| Formula | System | Functional | Remark | Result |
|---|---|---|---|---|
| Hf(MeCp)2Me(OMe) adsorbed on amorphous SiO2 with 4.1 F per nm² | adsorbed without dissociation, 0.69/nm² | r²SCAN+rVV10 | not checked against measurements; partly dissociated, with a bond stretched by over 18%; one small patch, and a learned potential made the glass; the surface is metastable, as it has a lower form | adsorption energy, negative when adsorption is favourable -0.87 eV |
| am-InGaZnO4 | O atom (bonded to 2 In and 2 Zn; 3.79 Å from the defect) at an O vacancy (charge +2; the missing O was bonded to 1 In and 2 Zn; nearest metals In at 2.2 Å, Zn at 2.4 Å, Zn at 2.5 Å, Ga at 2.7 Å and Ga at 2.8 Å) | HSE06 on r²SCAN geometries | such values missed their lab check; a learned potential made the glass | NQCC C_Q for ¹⁷O 3.43 MHz |
| Sb_Ga point defect in suspended monolayer GaS | - | dielectric-dependent range-separated hybrid r²SCAN | such values missed their lab check | trap level E_t − E_v (0/1-) 3.12 eV; trap depth E_c − E_t (0/1-) 1.17 eV; ε(0/-1) vs. vacuum -4.22 eV; trap level E_t − E_v (1-/2-) 3.94 eV; trap depth E_c − E_t (1-/2-) 0.35 eV; ε(-1/-2) vs. vacuum -3.40 eV |
| reaction Mo(N(CH3)2)4* → Mo(CH3NCH2)(N(CH3)2)3* + H* on Si-terminated hexagonal MoSi2(10-11) | - | rev-vdW-DF2 | the barrier may be too low, as DFT didn't follow the whole path | C-H separation at the saddle point for the dissociating bond 1.71 Å; imaginary frequency of the transition state (magnitude, rigid slab) 114 1/cm; net atomic Bader charges summed over the adsorbate in the transition state -0.44 e; E_ZPE(TS) − E_ZPE(IS) -0.21 eV |
| amorphous In-Zn oxide (In:Zn = 1:1) | In atom (bonded to 5 O at 2.13 to 2.31 Å), defect-free, quenched sample 3 | r²SCAN with semicore states | such values missed their lab check, which had only other elements; a learned potential made the glass | ¹¹⁵In NMR quadrupolar coupling parameter C_Q 159 MHz |
| CH2NH_ad → CH2N_ad + H_ad on IrSi (011) (Si-terminated, axes b < a < c) | - | optB88-vdW//rev-vdW-DF2 | the same calculation in rev-vdW-DF2 missed its lab check | activation energy from the adsorbed reactant 1.08 eV; apparent activation energy relative to the gas-phase reactant -0.55 eV |
| dissociative (e,2e) ionization of gas-phase Mo(OH) to Mo⁺ and neutral OH | - | PBE0-D3(BJ)//ωB97X-D3(BJ) | not checked against measurements | thermochemical threshold at 0 K 10.67 eV |
| H + Pt(CH3)2(CO)2 → H2 + Pt(CH2)(CH3)(CO)2 (abstraction, gas phase) | - | ωB97M-V//ωB97X-D3(BJ) | this method missed its lab check on transition metals' reaction enthalpies | heat of reaction ΔH at 298 K -22.4 kJ mol⁻¹; Δ_rG(100 °C, 1 bar) -28.4 kJ mol⁻¹; Δ_rG(200 °C, 1 bar) -30.5 kJ mol⁻¹; Δ_rG(300 °C, 1 bar) -32.8 kJ mol⁻¹; Δ_rG(400 °C, 1 bar) -35.2 kJ mol⁻¹ |
| WS2 (2H, freestanding monolayer, 2% biaxial tension) with S in place of one W atom | - | HSE | a charge is only barely stable | ground-state charge for electron chemical potential at midgap 0.00 e; highest stable charge state 1 e; lower limit of the stable charge-state range -1 e |
| F-terminated m-HfO2(-111) (18.3 F nm⁻²) | reaction Hf* + 4 F* + 2 H2(g) → Hf vacancy + HfH2F2(g) + 2 HF(g) at a top Hf atom (originally bonded to already come out onto the surface, 6.3 Å from its site, and has 6 F), restructured surface, 1.31 nm² supercell | r²SCAN+rVV10 | this method missed its lab check on which materials etch; the surface has many rebuilt forms, and lower ones may exist; the surface is metastable, as it has a lower form | ΔE_overall per atom removed 7.36 eV |
| clean (110) surface of tungsten | reaction [C2H5O]* + Mo(PhEt)2 → [C2H5O]Mo(PhEt)* + PhEt (Mo(PhEt)2 = bis(ethylbenzene)molybdenum) at a full inhibitor layer of ethanol (bound by EtOH → C2H5O* + ½ H2; 6.7 per nm²), less one molecule per cell,, 1.48 nm² surface unit cell | optB88-vdW//r²SCAN+rVV10 | not checked against measurements; the reference layer relaxed to a lower form | reaction energy from the separated reactants to the separated products 2.46 eV |
| aqueous In(OH)F(H2O)-NHIn(OH)2(H2O) + HF2⁻ reaction (In–N cleavage, InN cluster model) | pathway with the entering group first bound to the metal, at 1 M etchant with 3 more explicit waters | LC-ωPBE-D3(BJ)/SMD//B3LYP-D4 | this method missed its lab check; includes the metal's uptake of water; the metal may hold too few waters; forms with a further bridge, which can be much lower, were left out | Gibbs energy ΔG of the post-reactive complex relative to the reactants at infinite separation (25 °C) -40.1 kJ mol⁻¹ |